First-principles data

## Ruddlesden-Popper strontium orthotitanate, (1 0 0) facet, film thickness 7.7 Å
DFT-PBEsol results
E_vac − E_CBM: 1.7 eV

## BiSF, O substituting for S in a sheet, 8.33% O
DFT-PBEsol results
remark: doubtful
E_vac − E_CBM: 5.0 eV

## CdSbO2Cl (P2_1/m), (1 1 0) facet, film thickness 13.2 Å
DFT (LDA) results
E_vac − E_CBM: 4.3 eV

## molybdenum dichloride dioxide, H-on-O substitution (site 2 of 2) in a sheet, on 1 of 8 sublattice sites
HSEsol results
E_vac − E_CBM: 5.6 eV

## Mg2Cd3Te5 (Imm2), (100) surface, 4.6 Å film
TM results
E_vac − E_CBM: 3.2 eV

## Sc5Ga2N7 (C2/m), (0 0 1) facet, film thickness 13.7 Å
DFT (LDA) results
E_vac − E_CBM: 3.1 eV

## LiTlCl4 (C2/m), 2D slab, number of layers: 3
r2SCAN+D4 results
E_vac − E_CBM: 5.8 eV

## Ta2TiSiC4 (P3m1), (11-20) facet, film thickness 4.9 Å
DFT (r2SCAN) results
E_vac − E_CBM: 4.0 eV

## Ga4AlPSb4 (R3m), (11-20) facet, film thickness 6.4 Å
hybrid DFT (HSE06) results
E_vac − E_CBM: 4.5 eV

## YPSe4, Sb-on-P substitution in a sheet, on 1 of 6 sublattice sites
DFT-PBEsol results
E_vac − E_CBM: 4.7 eV

## CdZn3S4 (Cm), (0 1 0) facet, film thickness 5.8 Å
DFT (r2SCAN) results
E_vac − E_CBM: 3.4 eV

## HgZnS2 (R3m), (11-20) facet, film thickness 5.9 Å
DFT (r2SCAN) results
E_vac − E_CBM: 4.2 eV

## Zn3S2Te (P6_3mc), (10-10) facet, film thickness 6.8 Å
DFT (r2SCAN) results
E_vac − E_CBM: 3.8 eV

## Mg2Ga2S5 (P-3m1), 2D slab, 1-layer
DFT (LDA) results
E_vac − E_CBM: 4.2 eV

## Mo2Se3Te (P2/m), sheet, 3 layers
rev-vdW-DF2 results
remark: doubtful
E_vac − E_CBM: 4.5 eV

## TiTaAl2C4 (C2/m), (0 1 0) facet, film thickness 6.2 Å
DFT (r2SCAN) results
E_vac − E_CBM: 4.8 eV

## Hf2TiSnS8 (C2/m), 2D slab, 1-layer
MVS results
E_vac − E_CBM: 5.9 eV

## BiTeS (C2/m), (0 0 1) facet, film thickness 5.6 Å
DFT (r2SCAN) results
E_vac − E_CBM: 3.4 eV

## Ag2SiSe3 (Cmc2_1), (1 0 0) facet, film thickness 12.0 Å
hybrid DFT (HSE06) results
E_vac − E_CBM: 3.9 eV

## YNbO4 (P2/c), (010) surface, 16.2 Å film
BLYP results
E_vac − E_CBM: 3.6 eV

## Mg2HgZnS4 (I-42m), (1 0 0) facet, film thickness 8.5 Å
HISS+SOC results
E_vac − E_CBM: 3.7 eV

## Ba4SbBr5 (C2/m), (110) surface, 9.5 Å film
DFT (r2SCAN) results
E_vac − E_CBM: 2.1 eV

## Na2PdH6 (Fm-3m), (111) surface, 8.3 Å film
HSE12s results
E_vac − E_CBM: 2.1 eV

## Ti2Fe3Sb2 (R3m), (11-20) surface, 10.4 Å film
r2SCAN+rVV10 results
E_vac − E_CBM: 4.1 eV

## WMoS2Te2, Se-on-S substitution (next to 1 Mo and 2 W) in a sheet, on 1 of 12 sublattice sites
DFT (r2SCAN) results
remark: doubtful
E_vac − E_CBM: 3.3 eV

## ScCuOS (P4/nmm), (101) surface, 6.6 Å film
DFT (r2SCAN) results
E_vac − E_CBM: 3.0 eV

## rhombohedral vanadium sesquioxide, (10-11) facet, film thickness 7.9 Å
hybrid DFT (HSE06) results
remark: doubtful
E_vac − E_CBM: 3.7 eV

## Sr2PtH6 (Cmce), (110) surface, 7.7 Å film
DFT-PBEsol results
E_vac − E_CBM: 2.0 eV

## cesium magnesium iodide (P6_3/mmc), (10-10) facet, film thickness 21.1 Å
hybrid DFT (HSE06) results
E_vac − E_CBM: 1.6 eV

## BaAgBiTe3 (P2_1/m), (0 1 0) facet, film thickness 9.0 Å
DFT (r2SCAN) results
E_vac − E_CBM: 3.5 eV

## Mn2SnF6 (P-31m), (11-20) facet, film thickness 11.1 Å
DFT-PBEsol results
E_vac − E_CBM: 2.7 eV

## ZrTeS4 (P2/m), 2D slab, number of layers: 3
r2SCAN+rVV10 results
E_vac − E_CBM: 4.9 eV